Calculated properties

We ran r²SCANh on Na3P (space group Fm-3m) and found that its computed least direct gap is 1.73 eV and its density is 2.01 g/cm³. In the lab, Na3P (Na3As type, P63/mmc) shows a density of 1.74 g/cm³ (298 K).
When ULi3F6 (space group C2/m) is calculated with r²SCAN+U, the computed least direct gap is 2.32 eV.
When Ac2O3 (space group P-3m1) is calculated with HSE06, the computed least direct gap is 5.21 eV and the computed band gap with spin-orbit coupling is 4.80 eV.
When Ta4AlSc3O16 (space group P-1) is calculated with r²SCANh, the computed least direct gap is 3.96 eV, the density is 6.91 g/cm³ and the energy above competing phases is 56 meV/atom.